First-principles data

| Crystal | Space group | System | Method | Remark | Result |
|---|---|---|---|---|---|
| tetragonal Al2 Pd5 Y1 | I4/mmm | under an applied pressure of 20 GPa | HSE | - | density of states within about 0.2 eV of the Fermi level 0.177 states/eV per atom |
| ScPdCu3Ni | R3m | - | HSE | - | calculated band gap 0.0 eV |
| FePO4 | C2 | - | GGA-PBEsol | doubtful | hole mass (harmonic mean over directions) 4.005 m_e |
| tetragonal Ag1 Ga2 Mn1 | P4/mmm | - | MACE-MPA-0 (machine-learned potential) | - | formation energy 0.0 eV per atom |